Q: What does PBEsol+DMFT give for the (010) surface plane of Ta-W-Mo compound Ta$_3$W$_2$Mo (Cmmm) (13.6 Å film)?
A: The long-time d-shell moment in the paramagnet (maximum over sites) is 0.110 Bohr magnetons, the highest instantaneous on-site magnetic moment of the d electrons is 1.791 Bohr magnetons and the mass enhancement factor is 1.026.

Task: estimate the PBEsol+DMFT result for Ba$_2$YCu$_4$O$_8$ (barium yttrium copper oxide) (Cmmm).
Answer: long-time d-shell moment in the paramagnet (maximum over sites) 0.481 Bohr magnetons and highest instantaneous on-site magnetic moment of the d electrons 0.904 Bohr magnetons